Calculations on ZnMnCaF$_6$ (space group #163) with PBE+U yield a volume of 14.1 Å³/atom. With r²SCAN, we obtain for ordered SrHf$_{0.5}$Zr$_{0.5}$O$_3$ (space group #87) a volume of 13.8 Å³/atom. With MACE-MPA-0+D3(BJ) (machine-learned potential), we obtain for AlB$_3$N$_3$P (space group #25) a volume of 10.9 Å³/atom. With rev-vdW-DF2, we obtain for scheelite SrWO4 (space group I41/a) (at 7.5 GPa) a volume of 13.6 Å³/atom. Calculations on Cd$_2$MgS$_3$ (space group #186) ((10-10) biaxial strain, ε = -1%) with DFT-LDA yield a volume of 23.6 Å³/atom. Calculations on VTi$_3$O$_8$ (space group #12) (uniaxial [010] strain of -1.5%) with SevenNet-0 (machine-learned potential) yield a volume of 10.6 Å³/atom. Calculations on ordered Zr$_{0.5}$Ti$_{0.5}$ (space group #221) (under an applied pressure of 15 GPa) with rSCAN yield a volume of 17.5 Å³/atom. Calculations on Cu$_5$AgPt$_2$ (space group #65) ((010) biaxial strain, ε = -1.5%) with SevenNet-l3i5 (machine-learned potential) yield a volume of 13.5 Å³/atom.